{"formula": "O-substituted Si3Ge (P-4m2, 6.25% of Ge atoms replaced, dopant density 7.5×10²⁰ cm⁻³)", "case": "ordered alloy, periodic array of neutral dopants, at the undoped r2SCAN lattice, site symmetry mm2, no spin-orbit coupling", "xc": "LAK on r²SCAN geometries", "remark": "not checked against measurements", "energy of the conduction valley at 0.33 of the way from Γ to Z relative to the band edge (undoped host) [eV]": 0.156, "change on doping in the energy of the conduction valley at 0.33 of the way from Γ to Z relative to the band edge [eV]": -0.232}
{"formula": "Si3Ge (P-4m2) with Tl on 3.12% of the Ge sites (3.8×10²⁰ cm⁻³)", "case": "ordered alloy, periodic array of neutral dopants, at the undoped r2SCAN lattice, no spin-orbit coupling", "xc": "r2SCAN meta-GGA", "remark": "not checked against measurements", "energy of the conduction valley at 0.33 of the way from Γ to Z relative to the band edge (undoped host) [eV]": 0.189, "change on doping in the energy of the conduction valley at 0.33 of the way from Γ to Z relative to the band edge [eV]": 0.008}
{"formula": "Cd-substituted Si3Ge (P-4m2, 2.08% of Si atoms replaced, dopant density 7.5×10²⁰ cm⁻³)", "case": "ordered alloy, periodic array of neutral dopants, site beside 2 Si and 2 Ge, at the undoped r2SCAN lattice, site symmetry mm2, no spin-orbit coupling", "xc": "TASK on r²SCAN geometries", "remark": "not checked against measurements; another form is close in energy, and other methods may prefer it; its carriers are neither clearly free nor bound", "energy of the conduction valley at 0.33 of the way from Γ to Z relative to the band edge (undoped host) [eV]": 0.254, "change on doping in the energy of the conduction valley at 0.33 of the way from Γ to Z relative to the band edge [eV]": 0.012}
{"formula": "Si3Ge (P-4m2) with Te on 3.12% of the Ge sites (3.8×10²⁰ cm⁻³)", "case": "ordered alloy, periodic array of neutral dopants, at the undoped r2SCAN lattice, no spin-orbit coupling", "xc": "LAK on r²SCAN geometries", "remark": "not checked against measurements", "energy of the conduction valley at 0.33 of the way from Γ to Z relative to the band edge (undoped host) [eV]": 0.156, "change on doping in the energy of the conduction valley at 0.33 of the way from Γ to Z relative to the band edge [eV]": 0.171}